{"formula": "orthorhombic C₆H₄Ag₂N₈", "sg": "#33", "xc": "r2SCAN+rVV10", "average Bader charge of Ag [e]": 0.65, "average Bader charge of C [e]": 0.35, "average Bader charge of N [e]": -0.47, "average Bader charge of H [e]": 0.10}
{"formula": "NaLiThBr6", "sg": "P-31c", "xc": "r2SCAN+rVV10", "average Bader charge of Na [e]": 0.88, "average Bader charge of Li [e]": 0.91, "average Bader charge of Th [e]": 2.47, "average Bader charge of Br [e]": -0.71}
{"formula": "hexagonal CaNi₃Ge₂", "sg": "#191", "xc": "r2SCAN meta-GGA", "average Bader charge of Ca [e]": 1.40, "average Bader charge of Ni [e]": -0.34, "average Bader charge of Ge [e]": -0.19}
{"formula": "trigonal Hf₈Zn₂C₃N₃", "sg": "#164", "xc": "r2SCAN meta-GGA", "average Bader charge of Hf [e]": 1.83, "average Bader charge of Zn [e]": -1.08, "average Bader charge of C [e]": -2.14, "average Bader charge of N [e]": -2.02}
{"formula": "triclinic C₇H₈N₂OS₂", "sg": "#2", "xc": "r2SCAN+rVV10", "average Bader charge of C [e]": 0.22, "average Bader charge of H [e]": 0.13, "average Bader charge of O [e]": -1.15, "average Bader charge of N [e]": -0.82, "average Bader charge of S [e]": 0.10}
{"formula": "monoclinic La₂Ru₂Ga", "sg": "#15", "xc": "r2SCAN meta-GGA", "average Bader charge of La [e]": 1.20, "average Bader charge of Ru [e]": -1.12, "average Bader charge of Ga [e]": -0.16}
{"formula": "trigonal Nb₃SeI₃Br₄", "sg": "#156", "xc": "r2SCAN+rVV10", "average Bader charge of Nb [e]": 1.41, "average Bader charge of Se [e]": -0.71, "average Bader charge of I [e]": -0.45, "average Bader charge of Br [e]": -0.54}
{"formula": "monoclinic ordered TiTa₂.₅Nb₂.₅", "sg": "#12", "xc": "r2SCAN meta-GGA", "average Bader charge of Ti [e]": 0.92, "average Bader charge of Ta [e]": -0.29, "average Bader charge of Nb [e]": -0.08}
{"formula": "orthorhombic Mg₅In₂Si₂", "sg": "#64", "xc": "r2SCAN meta-GGA", "average Bader charge of Mg [e]": 1.51, "average Bader charge of In [e]": -1.43, "average Bader charge of Si [e]": -2.35}
{"formula": "tetragonal BeP₂ (beryllium diphosphide)", "sg": "#92", "xc": "r2SCAN meta-GGA", "average Bader charge of Be [e]": 1.59, "average Bader charge of P [e]": -0.80}
{"formula": "orthorhombic BaRh₂Ga₅", "sg": "#71", "xc": "r2SCAN meta-GGA", "average Bader charge of Ba [e]": 1.23, "average Bader charge of Rh [e]": -1.08, "average Bader charge of Ga [e]": 0.19}
{"formula": "orthorhombic Ca₃Ir₂Cu₂Si₄", "sg": "#71", "xc": "r2SCAN meta-GGA", "average Bader charge of Ca [e]": 1.41, "average Bader charge of Ir [e]": -1.54, "average Bader charge of Cu [e]": -0.63, "average Bader charge of Si [e]": 0.03}
{"formula": "rhombohedral Sr₂InRh₃O₈", "sg": "#160", "xc": "r2SCAN meta-GGA", "average Bader charge of Sr [e]": 1.61, "average Bader charge of In [e]": 1.89, "average Bader charge of Rh [e]": 1.30, "average Bader charge of O [e]": -1.12}
{"formula": "C13H18BrNO", "sg": "P21", "xc": "r2SCAN+rVV10", "average Bader charge of C [e]": 0.10, "average Bader charge of H [e]": 0.06, "average Bader charge of O [e]": -1.19, "average Bader charge of N [e]": -1.06, "average Bader charge of Br [e]": -0.10}
{"formula": "monoclinic K₂LiTl₃I₆", "sg": "#12", "xc": "r2SCAN+rVV10", "average Bader charge of K [e]": 0.82, "average Bader charge of Li [e]": 0.92, "average Bader charge of Tl [e]": 0.59, "average Bader charge of I [e]": -0.72}
{"formula": "tetragonal MnAu₄", "sg": "#87", "xc": "r2SCAN meta-GGA", "average Bader charge of Mn [e]": 1.09, "average Bader charge of Au [e]": -0.27}